DFT results

CoNi2 (I4/mmm), -1% biaxial strain in the (001) plane; DFT (PBEsol); calculated band gap: 0.00 eV
Sr-Pt-Ga compound SrPt3Ga2 (P6/mmm, No. 191); HSE06 hybrid DFT; lowest optical phonon at the zone centre (negative if imaginary): 47.99 cm⁻¹